Computed values

compound	symmetry	case	functional	remark	result
Br transfer to the surface (TaBr5* → TaBr4* + Br*) on the Si-terminated TaSi2(10-12) slab with a preadsorbed H layer of 13.8 atoms nm⁻²	-	surface cell area 1.53 nm²	rev-vdW-DF2	this method missed its lab check on clean surfaces' barriers; it binds differently on the clean surface	change in transition-state energy from the clean surface, with both energies relative to the gas 1.58 eV
amorphous SiO2 bearing 2.1 trimethylsiloxy groups and 2.1 OH groups per nm²	-	etch step (*O)3Si(OH) + HF(g) + NH3(g) → (*O)2SiF(OH) + *OH + NH3(g) (HF breaking the Si-O back bond, with NH3 as the proton's relay), Si site, reactant r(Si-O) = 1.60, 1.61, 1.62, 1.65 Å, rupture of the 1.61 Å bond, A_cell = 1.45 nm²	HSE06-D3(BJ)//r2SCAN+rVV10	not checked against measurements; a better way to the gas may need less; one patch of a glass that a learned potential made; one site of one small amorphous model	desorption energy E_des of the volatile product 0.59 eV
molybdenum disilicide	I4/mmm	native Si interstitial (Si_i), most stable open-site configuration found, dumbbells excluded	r2SCAN + dilute-defect thermodynamics	not checked against measurements; may not be converged with the cell's size	E_f^eff (300 °C, stoichiometric) 5.07 eV; effective defect formation energy E_f,eff from the local Arrhenius slope of concentration at 300 °C, off-stoichiometric with 0.2 at.% excess Mo 6.84 eV; effective defect formation energy E_f,eff from the local Arrhenius slope of concentration at 300 °C, off-stoichiometric with 0.2 at.% excess Si 3.87 eV
Ta(NH2)I5(ads) → Ta(NH2)I4(ads) + I(ads) on ε-TaN(10-11) (N termination)	-	-	harmonic transition-state theory on r2SCAN+rVV10//rev-vdW-DF2	the same calculation in rev-vdW-DF2 missed its lab check on barriers; no saddle, as the path falls straight to the products	base-10 logarithm of the forward reaction rate constant in s⁻¹ at 200 °C 12.0; base-10 logarithm of the forward reaction rate constant in s⁻¹ at 300 °C 12.0; base-10 logarithm of the forward reaction rate constant in s⁻¹ at 400 °C 12.1; log10 of the reverse rate constant in s⁻¹ at 300 °C, per site at unit coverages -19.5
hydroxylated hexagonal La2O3(0001), with 10.0 OH per nm²	-	band of the Hf-Cl stretch of Cl bonded to Hf (one mode per cell) at the reacting site after the step O-H* + O-HfCl3* → (O)2HfCl2* + HCl (earlier: HfCl4 binds at O-H and loses Cl as HCl), 1.2 nm² cell	r2SCAN+rVV10	one of several forms of this termination; the product may have lower forms; less sure, as it couples to atoms that were held	contribution of the assigned motion to the band 71 %
a 5-atom Pd cluster on hydroxylated monoclinic HfO2(-111), with 2.3 terminal OH and 2.3 bridging OH per nm²	-	lowest form found, unreacted with the surface	rev-vdW-DF2	the same calculation in r2SCAN+rVV10 missed its lab check; may include a change of the surface itself; a cluster changed between flat and heaped in this method	detachment energy of one atom to an isolated adatom 0.39 eV
La_Si in an amorphous HfO2/amorphous SiO2 stack between TiN(001) electrodes with 1.7 excess O per nm²	-	3.5 Å from the electrode's outer plane at interface 2 (with the amorphous SiO2), in the amorphous SiO2, at a site bonded to 4 O, 8.6×10¹³ per cm²	r2SCAN meta-GGA	one site in one model; the defect moves or rebonds away from this site; includes another atom's leaving its site; not checked against measurements	formation energy at the electrode's Fermi level (against double hcp La and Si) -1.29 eV
gaseous BMe2(NiPr2)	-	name: (diisopropylamino)dimethylborane	G0W0@ωB97X-D3(BJ)//ωB97X-D3(BJ)	not checked against measurements	IE of occupied level 19, numbered from the top with degenerate levels merged 21.6 eV; IE of occupied level 20, numbered from the top with degenerate levels merged 22.4 eV; IE of occupied level 21, numbered from the top with degenerate levels merged 23.6 eV; IE of occupied level 22, numbered from the top with degenerate levels merged 24.9 eV; IE of occupied level 23, numbered from the top with degenerate levels merged 27.9 eV
pristine Ni(111)	-	ordered monolayer of the phosphonic acid C12H24F3O3P (R-PO(OH)2 → RPO3H* + ½ H2, R = 12,12,12-trifluorododecyl), 4.81 × 10¹⁴ molecules/cm², 1 per cell	BEEF-vdW on rev-vdW-DF2 geometries	not checked against measurements; uncertain by about 0.2 μB	FM slab spin moment difference, coated minus uncoated 0.2 μB per molecule
β-gallia	-	C-Ge pair (C_O–Ge_Ga), charge 0, spin 1/2, on the Ga site with 4 O at a mean 1.84 Å and the O site with 3 Ga at a mean 1.87 Å, about C1 symmetry, nucleus: C with 1 Ge at 1.83 Å and 2 Ga at 1.89 to 1.93 Å, part of the defect and with the most spin	DD-PBE0 on HSE06 geometries	-	isotropic ¹³C hyperfine coupling constant 88.0 MHz; dipolar part of the ¹³C hyperfine interaction, (A∥ − A_iso)/2 71.2 MHz; Voronoi atomic spin population ρ 0.812 electrons
non-crystalline Ga-Zn oxide of metal composition Ga:Zn = 1:1	-	O atom (bonded to 3 Ga; 3.60 Å from the defect) at interstitial H (charge -1; as H on metal; nearest metals Zn at 1.6 Å, Zn at 2.0 Å, Zn at 3.2 Å, Ga at 3.2 Å and Zn at 3.5 Å)	LAK on r2SCAN geometries	such values missed their lab check; a learned potential made the glass; usually not the lowest form at this charge	¹⁷O quadrupolar coupling constant C_Q 5.92 MHz
wurtzite gallium(III) nitride	-	Sc-vacancy pair (Sc_Ga–V_N), +2 charge state, S = 1/2, symmetry close to Cs	r2SCAN on HSE06 geometries	-	total net spin on gallium atoms 0.46 electrons; total net spin on nitrogen atoms 0.34 electrons; total net spin on scandium atoms 0.19 electrons
non-crystalline In-Zn oxide of metal composition In:Zn = 2:1	-	O atom (bonded to 2 In and 1 Zn; 2.72 Å from the defect) at interstitial H (charge -1; as H on metal; nearest metals In at 1.8 Å, In at 2.0 Å, Zn at 2.9 Å, Zn at 3.1 Å and In at 3.4 Å)	r2SCAN meta-GGA	not checked against measurements; a learned potential made the glass; usually not the lowest form at this charge; without the cell's charged background, about 0.2 eV higher per unit of positive charge; with the core hole its sign may differ	ΔE_B(O 1s, initial state) with respect to the pristine-film O average -0.20 eV; O 1s binding energy shift in the initial-state approximation, relative to the same atom without the defect -0.04 eV
entrance-channel complex for gas-phase formation of In(SiHClF)F2 from InF3 and SiHCl by insertion	-	singlet state	PBE0-D3(BJ)//ωB97X-D3(BJ)	not checked against measurements	relative enthalpy ΔH at 298 K (isolated reactants taken as zero) -167.6 kJ/mol
gas-phase protolysis TaH3Cp2 + HI → TaH2Cp2I + H2	-	-	PW6B95-D3(BJ)//ωB97X-D3(BJ)	the same calculation in ωB97M-V missed its lab check on transition metals' reaction enthalpies	ΔH of reaction at 298 K -104.9 kJ/mol
GaP	F-43m	N on P's site at the coherent twin boundary on (111), a rotation twin, charge 0, relative to its site in the bulk	r2SCAN (VASP)	not checked against measurements	E_site at d = 1.2 Å from the fault center (cation-face side, hexagonal layer) 0.014 eV; E_site (cubic stacking, 2.0 Å from the fault midplane toward the anion face) 0.017 eV; site energy at 4.3 Å from the fault center toward the cation face (cubic stacking) 0.007 eV; E_site (cubic stacking, 5.1 Å from the fault midplane toward the anion face) 0.001 eV; site energy at 7.5 Å from the fault center toward the cation face (cubic stacking) 0.000 eV
SrO-terminated, hydroxylated and reconstructed tetragonal SrTiO3(001) surface with two-Sr-bridging OH and lattice OH, after exchanging 5.0 OH per nm² for F	-	1.21 nm² surface cell	rev-vdW-DF2//r2SCAN+rVV10	-	shift of the vacuum level from the unmodified surface, relative to the potential deep in the slab 1.32 eV
RuSi	Pm-3m	added Sn atom, having taken the site of one Si, which it pushed off	r2SCAN meta-GGA	-	μ(Sn) 0 μ_B; Ω_rel 33.0 Å^3; d_min(Sn-Ru) 2.64 Å; d_min(Sn-Si) 2.77 Å
bare Ir(111) surface	-	band of the bend of IrH bonded to 9 Ir (the higher in wavenumber of 2 such; one mode per cell) at the reacting site after the step H2 → H* + H* (H2 dissociates at a bond to H), cell area 1.0 nm²	r2SCAN+rVV10	not checked against measurements; the product may have lower forms	I_IR per cell (E ⊥ surface) 0.0 km/mol
gaseous GaMe3(AsH3)	-	name: (arsine)trimethylgallium	G0W0@ωB97X-D3(BJ)//ωB97X-D3(BJ)	-	IE of occupied level 1, numbered from the top with degenerate levels merged 9.3 eV
thermal ALD of Ru on Ru(0001) from Ru(hfac)2(CO)2, then Zn(C2H5)2	-	doses: 10 Pa for 2 s then 100 Pa for 10 s, with 5 s purges, hfac: hexafluoroacetylacetonate	a mean-field microkinetic model on r2SCAN+rVV10//rev-vdW-DF2 (worse than guessing on published processes)	this model missed its lab check; the model has no sink for the precursor's carbon, so any that stays limits growth; the cycles deposit an excess of the co-reactant's metal, with solid C favoured; the co-reactant alone keeps depositing its own metal; the outcome rests on a by-product's vapour pressure, which is very unsure	net number of Ru atoms deposited per unit area per cycle at 200 °C 0.00 atoms/nm²; net number of Ru atoms deposited per unit area per cycle at 400 °C 0.00 atoms/nm²
As vacancy near the HfO2/Ga-terminated GaAs(001) interface	-	IF 1, upper cation-terminated (001) GaAs face against HfO2, depth 7.6 Å in GaAs, NN: 4 Ga	HSE06 hybrid DFT	one site in one model; a metastable level; the defect moves or rebonds away from this site; includes a wider rearrangement of the stack; this method missed its lab check	defect transition level (-2/-3) above E_V of GaAs 0.89 eV; depth of the (-2/-3) level below the GaAs conduction band minimum 0.36 eV; Fermi level above the amorphous HfO2 VBM at which charge states -2 and -3 have equal formation energy 3.03 eV; E_C − E_t (-2/-3, a-HfO2) 2.52 eV
β-Si3N4(0001) surface terminated with 6.0 NH2 and 6.0 NH per nm²	-	band of the Mo-N stretch of N bonded to Mo and Si (mixed with the Si-N stretch of N bonded to Mo and Si; twist of NH2 bonded to two Si; one mode per cell) at the reacting site before the step N-MoF5* + NH3 → N-MoF4(NH2)* + HF (earlier: MoF6 binds at N-H and loses F as HF; one surface proton had also moved), cell area 1.5 nm²	GGA-PBEsol	not checked against measurements; rough, from few k-points	infrared band strength per cell, summed over the two in-plane axes 44 km/mol
B4 zinc(II) oxide	-	C dopant on an O site (C_O), total magnetic moment 1 μB for q = +3 and 0 μB for q = +2, metastable configuration at q = +3	HISS	one charge is never the lowest (negative U); such values missed their lab check	vertical PL energy, conduction band electron captured by the defect at q = +3 0.76 eV; Franck-Condon photoionization energy for electron release from charge +2 3.06 eV; vertical photoluminescence energy for hole capture at charge +2 0.40 eV; vertical excitation energy from the VBM to the defect level, initial charge state +3 2.70 eV